Calculated properties

formula & space group & system & method & result \\
\hline
rhombohedral BeS$_2$Zn & No. 160 & +1% biaxial strain parallel to (0001) & MACE-MPA-0 (machine-learned potential) & energy relative to the unstrained cell 1.745 meV/atom; mean in-plane stress, positive in tension 1.597 GPa \\
monoclinic B$_2$GaN$_2$Sb & No. 8 & - & PET-OMAD-S (machine-learned potential) & bulk modulus 58 GPa \\
Zr2Ti2VN5 & R-3m & - & GGA-PBEsol & volume 10.1 Å³/atom \\
trigonal Al$_4$S$_2$SeTe & No. 156 & - & SevenNet-l3i5+D3(BJ) (machine-learned potential) & elastic constant C44 4.94 GPa \\